Calculated properties

[r2SCAN meta-GGA] Ni2IrSn4 (R-3m): reflectivity at 450 nm = 52 %, reflectivity at 550 nm = 52 %, reflectivity at 633 nm = 51 %, reflectivity at 650 nm = 50 %
[r2SCAN meta-GGA] Rb₂KIrF₆ (C2/m): atomisation energy per atom including spin-orbit effects = 3.93 eV per atom
[r2SCAN meta-GGA] Nb2Ga3Al4 (C2/m): volume = 16.0 Å3/atom
[r2SCAN meta-GGA] Sr7Ru6O21 (R3): n(Ru 4d) per atom summed over filled states = 5.7, occupied Ru 4d band centre relative to EF = -4.74 eV, n(O 2p) per atom summed over filled states = 5.0, occupied O 2p band centre relative to EF = -3.99 eV
[r2SCAN meta-GGA] Ba₂Au₂SnP (P-6m2): total DOS at the Fermi energy calculated with SOC = 0.50 per eV per atom
[r2SCAN meta-GGA] Sc₂Pd₄Al₃ (Cmce): ρλ along the worst axis = 21.1 ×10⁻¹⁶ Ω m²
[r2SCAN meta-GGA] AgCr2PaO8 (I-4m2): ΔE_hull = 83 meV/atom, atomisation energy per atom = 5.47 eV per atom, theoretical density = 5.94 g/cm³, formation enthalpy with spin-orbit coupling = -2.231 eV per atom
[r2SCAN+rVV10] ThPo₂Cl₂ (C2/m): hyperbolic bandwidth = 1.13 eV, mean imaginary part of the interband dielectric function from 800 to 2500 nm = 7.3